DFT results

TASK predicts that an O vacancy with added NH near the interface of amorphous SiO2 on amorphous InGaZnO4 (1.6 Å into the amorphous SiO2 from interface 1) (remark: one site in one model; one charge is only metastable; the passivant doesn't stay bonded at the defect; the same calculation in HSE06 missed its lab check) has an E(+2/+1) − E_V, with E_V of amorphous InGaZnO4 of -0.74 eV, an E(+2/0) − E_V, with E_V of amorphous InGaZnO4 of -1.00 eV and an E(+1/0) − E_V, with E_V of amorphous InGaZnO4 of -1.25 eV.